Simulation summary

Calculations on Ru2TaNbN4 [P3m1] with r2SCAN yield an electronic density of states near the Fermi level (within about 0.2 eV) of 0.441 states/eV per atom. Calculations on CsCl-type ruthenium monosilicide [Pm3̄m] (+3.38% shear deformation between [110] and [001]) with TM yield an electronic density of states near the Fermi level (within about 0.2 eV) of 0.109 states/eV per atom, a strain-induced change in total energy of 4.200 meV atom⁻¹ and a stress in shear of 3.354 GPa. With PBEsol+SOC, we obtain for CuPtRhTa [F4̄3m] an electronic density of states near the Fermi level (within about 0.2 eV) of 0.745 states/eV per atom and a mean magnitude of the group velocity on the Fermi surface of 3.454 10⁵ m/s. Calculations on AuCa₂P₂Pt [P6̄m2] (+3% (001) biaxial strain) with HISS+SOC yield an electronic density of states near the Fermi level (within about 0.2 eV) of 0.151 states/eV per atom, a strain-induced change in total energy of 15.98 meV atom⁻¹ and a half-trace of the in-plane stress tensor (compression negative) of 4.094 GPa. Calculations on T′-La2PdO4 [I4/mmm] with PBEsol yield an electronic density of states near the Fermi level (within about 0.2 eV) of 0.491 states/eV per atom. With AM05, we obtain for As₂NbZr [P6₃mc] an electronic density of states near the Fermi level (within about 0.2 eV) of 0.539 states/eV per atom. With PBEsol, we obtain for MoSe₃Te₃Zr₂ [Cm] (remark: not the ground state) an electronic density of states near the Fermi level (within about 0.2 eV) of 0.589 states/eV per atom, a spin polarization near the Fermi level of 34.29 % and a largest local spin magnetic moment μ_spin of 1.226 μB. With PBEsol, we obtain for MoTa₄ [C2/m] an electronic density of states near the Fermi level (within about 0.2 eV) of 1.034 states/eV per atom, a VRH shear modulus G of 68.02 GPa, a polycrystalline Young's modulus (Hill) of 185.0 GPa, an unscreened plasma energy averaged over polarisation directions of 6.779 eV, an orientation-averaged ρλ product of 6.235 10⁻¹⁶ Ω m² and an isotropic Poisson ratio (VRH) of 0.360. With HSE06, we obtain for Au₃PdZr₂ [P4mm] an electronic density of states near the Fermi level (within about 0.2 eV) of 0.256 states/eV per atom, a VRH shear modulus G of 63.30 GPa, a polycrystalline Young's modulus (Hill) of 168.3 GPa, a stiffness matrix element C11 of 203.2 GPa, a stiffness matrix element C12 of 159.7 GPa and a stiffness matrix element C13 of 110.6 GPa. With rev-vdW-DF2, we obtain for niobium diselenide [P6₃/mmc] an electronic density of states near the Fermi level (within about 0.2 eV) of 0.603 states/eV per atom. With OFR2, we obtain for MgLa3Y2 [P4/mmm] (-1.5% uniaxial strain along [110]) an electronic density of states near the Fermi level (within about 0.2 eV) of 1.481 states/eV per atom, a strain-induced change in total energy of 0.664 meV atom⁻¹ and a uniaxial stress (tension positive) of -0.361 GPa. With r2SCAN, we obtain for Cu₂InNi [I4̄m2] an electronic density of states near the Fermi level (within about 0.2 eV) of 0.438 states/eV per atom, a mean magnitude of the group velocity on the Fermi surface of 7.502 10⁵ m/s, an unscreened plasma energy averaged over polarisation directions of 7.339 eV, an ab-plane unscreened plasma frequency of 6.994 eV, a Drude ħω_p (c-axis component) of 7.985 eV and an orientation-averaged ρλ product of 7.475 10⁻¹⁶ Ω m². With PBEsol+SOC, we obtain for diiron silicide [P3̄m1] (+0.5% (0001) biaxial strain) an electronic density of states near the Fermi level (within about 0.2 eV) of 0.589 states/eV per atom, a largest local spin magnetic moment μ_spin of 2.523 μB and a magnitude of the largest atomic orbital magnetic moment of 0.044 μB. With r2SCAN, we obtain for Ag₂CuMo₂ [I4mm] (at 8 GPa) an electronic density of states near the Fermi level (within about 0.2 eV) of 0.619 states/eV per atom. Calculations on CSi₅Sn₂ [P4̄2m] with HSE06 yield an electronic density of states near the Fermi level (within about 0.2 eV) of 0.107 states/eV per atom, a VRH shear modulus G of 52.96 GPa, a polycrystalline Young's modulus (Hill) of 133.3 GPa, a stiffness matrix element C11 of 140.7 GPa, a stiffness matrix element C12 of 67.47 GPa and a stiffness matrix element C13 of 63.84 GPa. With HSEsol, we obtain for Ca₂CdSr [P4mm] an electronic density of states near the Fermi level (within about 0.2 eV) of 0.864 states/eV per atom.